Computed values

Task: estimate the LAK on r2SCAN geometries result for an O atom (bonded to 3 In and 1 Zn at 2.05 to 2.22 Å) in amorphous InGaZnO₄ cooled from the melt at 270 K/ps (quenched structure 4, no defects) (remark: such values missed their lab check; a learned potential made the glass).
Answer: ¹⁷O NMR quadrupolar coupling parameter C_Q 1.53 MHz

Task: estimate the DFT (r2SCAN) result for an O atom (bonded to 2 In and 2 Ga; 2.50 Å from the defect) at an O vacancy holding one H (charge -1; as H on metal; the missing O was bonded to 1 In and 2 Ga; nearest metals Ga at 1.7 Å, In at 1.8 Å, Ga at 2.3 Å, Ga at 3.2 Å and Ga at 3.3 Å) in amorphous indium gallium zinc oxide with an atomic ratio of In:Ga:Zn = 1:4:1 (remark: such values missed their lab check; a learned potential made the glass; metals trap two of the electrons, and in HSE06 such forms are almost never as stable as charge +1).
Answer: ¹⁷O NMR quadrupolar coupling parameter C_Q 3.26 MHz and quadrupolar asymmetry parameter η_Q 0.64

Task: estimate the r2SCAN with semicore states result for an O atom (bonded to 2 In and 2 Ga at 1.90 to 2.37 Å) in a-In-Ga-O (cation ratio In:Ga = 1:1) (quenched structure 4, no defects) (remark: such values missed their lab check; a learned potential made the glass).
Answer: ¹⁷O NMR quadrupolar coupling parameter C_Q 2.61 MHz

Task: estimate the DFT (r2SCAN) result for an O atom (bonded to 1 In, 1 Ga and 1 Zn; 3.56 Å from the defect) at interstitial H (charge +1; as a hydroxyl; nearest metals Zn at 2.3 Å, Ga at 2.4 Å, Zn at 2.7 Å, In at 2.8 Å and Ga at 2.9 Å) in amorphous indium gallium zinc oxide with an atomic ratio of In:Ga:Zn = 3:1:2 (remark: such values missed their lab check; a learned potential made the glass).
Answer: ¹⁷O NMR quadrupolar coupling parameter C_Q -4.36 MHz and quadrupolar asymmetry parameter η_Q 0.46

Q: What does HSE06 on r2SCAN geometries give for an O atom (bonded to 3 In; to 3 In and 1 Zn without the defect; 3.32 Å from the defect) at an O vacancy holding one H (charge -1; as H on metal; the missing O was bonded to 3 In and 1 Zn; nearest metals Zn at 1.8 Å, In at 2.2 Å, In at 2.7 Å, In at 2.8 Å and In at 3.4 Å) in amorphous indium gallium zinc oxide with an atomic ratio of In:Ga:Zn = 2:1:1 (remark: such values missed their lab check; a learned potential made the glass; it may ionize in a larger cell; metals trap two of the electrons, and in HSE06 such forms are almost never as stable as charge +1)?
A: The ¹⁷O NMR quadrupolar coupling parameter C_Q is 5.26 MHz.

Task: estimate the DFT (r2SCAN) result for an O atom (bonded to 2 In, 1 Ga and 1 Zn at 1.88 to 2.35 Å) in amorphous indium gallium zinc oxide with an atomic ratio of In:Ga:Zn = 2:2:1 (quenched structure 2, no defects) (remark: such values missed their lab check; a learned potential made the glass).
Answer: ¹⁷O NMR quadrupolar coupling parameter C_Q 2.81 MHz and quadrupolar asymmetry parameter η_Q 0.53

Task: estimate the HSE06 on r2SCAN geometries result for an O atom (bonded to 2 In and 2 Zn; to 2 In and 1 Zn without the defect; 2.11 Å from the defect) at an O vacancy holding one H (charge -1; as H on metal; the missing O was bonded to 2 In and 1 Zn; nearest metals In at 1.9 Å, Zn at 2.1 Å, In at 2.2 Å, In at 3.2 Å and Zn at 3.6 Å) in a-In-Zn-O (cation ratio In:Zn = 1:1) (remark: such values missed their lab check; a learned potential made the glass; the structure isn't a minimum in HSE06; it may ionize in a larger cell; metals trap two of the electrons, and in HSE06 such forms are almost never as stable as charge +1).
Answer: ¹⁷O NMR quadrupolar coupling parameter C_Q -1.94 MHz

Q: What does HSE06 on r2SCAN geometries give for an O atom (of a hydroxyl; neighbours In at 2.09 Å (which has 5 O), In at 2.17 Å (6 O); H at 0.980 Å; 0.98 Å from the defect) at interstitial H (charge +1; as a hydroxyl; nearest metals Zn at 2.3 Å, In at 2.6 Å, In at 2.8 Å, In at 2.9 Å and Zn at 3.2 Å) in a-In-Zn-O (cation ratio In:Zn = 1:2) (remark: such values missed their lab check; a learned potential made the glass; the sign means little, as η is near 1)?
A: The ¹⁷O NMR quadrupolar coupling parameter C_Q is 6.50 MHz and the quadrupolar asymmetry parameter η_Q is 0.73.

Q: What does DFT (r2SCAN) give for an O atom (bonded to 3 In and 1 Ga; 3.43 Å from the defect) at an O vacancy (charge 0; the missing O was bonded to 2 In and 1 Ga; nearest metals Ga at 1.6 Å, In at 1.9 Å, In at 2.4 Å, Ga at 3.0 Å and Ga at 3.4 Å) in a-In-Ga-O (cation ratio In:Ga = 1:2) (remark: such values missed their lab check; a learned potential made the glass; the sign means little, as η is near 1)?
A: The ¹⁷O NMR quadrupolar coupling parameter C_Q is -2.25 MHz and the quadrupolar asymmetry parameter η_Q is 0.98.

Task: estimate the DFT (r2SCAN) result for an O atom (bonded to 3 In at 2.08 to 2.16 Å) in amorphous indium gallium zinc oxide with an atomic ratio of In:Ga:Zn = 4:2:3 (quenched structure 3, no defects) (remark: such values missed their lab check; a learned potential made the glass; the sign means little, as η is near 1).
Answer: ¹⁷O NMR quadrupolar coupling parameter C_Q 3.70 MHz and quadrupolar asymmetry parameter η_Q 0.96

Q: What does HSE06 on r2SCAN geometries give for an O atom (bonded to 3 In at 2.06 to 2.21 Å) in amorphous indium gallium zinc oxide with an atomic ratio of In:Ga:Zn = 3:1:1 (quenched structure 4, no defects) (remark: such values missed their lab check; a learned potential made the glass; the sign means little, as η is near 1)?
A: The ¹⁷O NMR quadrupolar coupling parameter C_Q is 3.96 MHz.

Q: What does HSE06 on r2SCAN geometries give for an O atom (bonded to 4 In; 3.50 Å from the defect) at an O vacancy (charge +2; the missing O was bonded to 4 In; nearest metals In at 2.1 Å, In at 2.4 Å, In at 2.5 Å, In at 2.6 Å and Zn at 3.7 Å) in amorphous indium gallium zinc oxide with an atomic ratio of In:Ga:Zn = 5:1:3 (remark: such values missed their lab check; a learned potential made the glass)?
A: The ¹⁷O NMR quadrupolar coupling parameter C_Q is -0.74 MHz.